Calculated properties

r²SCAN0 run on sylvite (KCl) finished: computed smallest direct band-gap energy Eg,dir = 7.57 eV, crystal density = 1.99 g/cc, E_compound − E_competing phases = -350 meV/atom [expt.: band gap 8.7 eV, density 2 g/cm³ (sylvite, specific gravity, rounded)]
r²SCAN+rVV10 run on trigonal Mn₂PtS₃Cl₂ (P-3m1, #164) finished: magnetization M = 0.00 Bohr magnetons per atom
DFT (PBE) run on rhombohedral Mg₃B₂O₂ (R-3m, #166) finished: magnetization M = 0.00 Bohr magnetons per atom
r2SCAN meta-GGA run on monoclinic NaBaI₃ (Cm, #8) finished: computed smallest direct band-gap energy Eg,dir = 3.71 eV
r2SCAN meta-GGA run on cubic Cs₂AgTcBr₆ (Fm-3m, #225) finished: volume = 32.6 Å3/atom
r2SCAN meta-GGA run on hexagonal AuCrSe₂ (P6₃/mmc, #194) finished: magnetization M = 0.00 Bohr magnetons per atom
r2SCAN meta-GGA run on GdRuPO (P4/nmm) finished: E_f = -2.20 eV per atom
r²SCAN+rVV10 run on cubic NaBa₂IO₆ (Fm-3m, #225) finished: magnetization M = 0.00 Bohr magnetons per atom
r2SCAN meta-GGA run on TlAlO2 (P213) finished: ε∞ (r2SCAN) = 4.77
r2SCAN meta-GGA run on RbCaZrF7 (Cmcm) finished: magnetization M = 0.00 Bohr magnetons per atom
r2SCAN meta-GGA run on orthorhombic Zr₂Ni₃Rh₃ (Pmmm, #47) finished: volume = 14.1 Å3/atom
HSE06 hybrid DFT run on tetragonal Be₂GeO₄ (I-42d, #122) finished: computed band-gap energy = 5.97 eV